Computed values

a (100)-oriented SeTe8 surface (space group C2) (film thickness 14.8 Å) was studied in HSE06@PBE, where its computed band gap E_g equals 0.90 eV.
Within DFT (PBEsol), the (11-20) surface of Ga3PAsSb (space group P3m1) (8.1 Å film) is found to have a computed band gap E_g of 0.81 eV.
Within GLLB-SC, a free-standing 2D crystal of Pt4S3Se4Te is found to have a computed band gap E_g of 1.97 eV.
Within DFT (PBE), a (111) surface slab of NbZn3 (≈9 Å thick, Zn → Ag substitution at the outermost Zn sites) is found to have a computed band gap E_g of 0.00 eV.